DFT results

| Formula | System | Theory | Remark | Energy of the heaped or upright form less the flat-lying form [eV] |
|---|---|---|---|---|
| Mo_4 cluster on α-cristobalite SiO2(101) (4.9 Si-H/nm²) | unreacted with the surface | rev-vdW-DF2 | the same calculation in r2SCAN+rVV10 missed its lab check; rests on an intact structure that is metastable against reacting with the surface; the flat form may be barely stable, or a saddle; the heaped form may be barely stable, or a saddle; the flat form isn't level | -1.31 |